According to r2SCAN+U, BiMoO4 (space group Pnc2) (remark: has imaginary modes) has a wavenumber of the most imaginary phonon mode of -28 cm-1, a maximum phonon wavenumber of 812 cm-1 and a highest zone-center longitudinal optical phonon frequency of 773 cm-1. According to r2SCAN meta-GGA, orthorhombic K3SmB2O6 (space group Pnma, no. 62) (remark: has imaginary modes) has a wavenumber of the most imaginary phonon mode of -25 cm-1, a maximum phonon wavenumber of 1405 cm-1 and a highest zone-center longitudinal optical phonon frequency of 1405 cm-1. According to r2SCAN+rVV10, triclinic O2PdF5 (space group P1, no. 1) (remark: has imaginary modes) has a wavenumber of the most imaginary phonon mode of -101 cm-1. According to r2SCAN+rVV10, orthorhombic cesium platinum antimonide (Cs2PtSb2) (space group Cmcm, no. 63) (remark: has imaginary modes) has a wavenumber of the most imaginary phonon mode of -17 cm-1, a maximum phonon wavenumber of 216 cm-1 and a highest zone-center longitudinal optical phonon frequency of 216 cm-1. According to r2SCAN+rVV10, Sn2As2Te5 (space group P-3m1) (remark: has imaginary modes) has a wavenumber of the most imaginary phonon mode of -55 cm-1. According to r2SCAN+U, BiMn2O2(AsO4) (space group Pnma) (remark: has imaginary modes) has a wavenumber of the most imaginary phonon mode of -37 cm-1 and a maximum phonon wavenumber of 900 cm-1. According to r2SCAN+rVV10, monoclinic calcium lanthanum silver telluride (Ca2LaAgTe4) (space group P2/m, no. 10) (remark: has imaginary modes) has a wavenumber of the most imaginary phonon mode of -24 cm-1, a maximum phonon wavenumber of 226 cm-1 and a highest zone-center longitudinal optical phonon frequency of 226 cm-1. At the r2SCAN meta-GGA level, tetragonal InPdTeO6 (space group P42nm, no. 102) (remark: has imaginary modes) shows a wavenumber of the most imaginary phonon mode of -447 cm-1. According to r2SCAN meta-GGA, cubic YSr2SbO6 (space group Fm-3m, no. 225) (remark: has imaginary modes) has a wavenumber of the most imaginary phonon mode of -170 cm-1 and a maximum phonon wavenumber of 819 cm-1. According to r2SCAN+rVV10, tetragonal strontium calcium bismuth phosphide (SrCa2BiP) (space group P4/mmm, no. 123) (remark: has imaginary modes) has a wavenumber of the most imaginary phonon mode of -84 cm-1, a maximum phonon wavenumber of 382 cm-1 and a highest zone-center longitudinal optical phonon frequency of 382 cm-1. At the r2SCAN+U level, Cu2NiO4 (space group I41/a) (remark: has imaginary modes) shows a wavenumber of the most imaginary phonon mode of -68 cm-1, a maximum phonon wavenumber of 689 cm-1 and a highest zone-center longitudinal optical phonon frequency of 688 cm-1. At the r2SCAN+U level, orthorhombic iron chromium fluoride (FeCr4F12) (space group Immm, no. 71) (remark: has imaginary modes) shows a wavenumber of the most imaginary phonon mode of -190 cm-1. According to r2SCAN meta-GGA, cubic Cs2LiIrC6N6 (space group Fm-3m, no. 225) (remark: has imaginary modes) has a wavenumber of the most imaginary phonon mode of -49 cm-1 and a maximum phonon wavenumber of 2243 cm-1. At the r2SCAN meta-GGA level, tetragonal FeBaAsO (space group P4/nmm, no. 129) (remark: has imaginary modes) shows a wavenumber of the most imaginary phonon mode of -29 cm-1 and a maximum phonon wavenumber of 440 cm-1. According to r2SCAN meta-GGA, MnMo2S4 (space group C2/m) (remark: has imaginary modes) has a wavenumber of the most imaginary phonon mode of -144 cm-1 and a maximum phonon wavenumber of 434 cm-1. According to r2SCAN meta-GGA, monoclinic Mg2AsPO7 (space group Cm, no. 8) (remark: has imaginary modes) has a wavenumber of the most imaginary phonon mode of -32 cm-1, a maximum phonon wavenumber of 1162 cm-1 and a highest zone-center longitudinal optical phonon frequency of 1162 cm-1.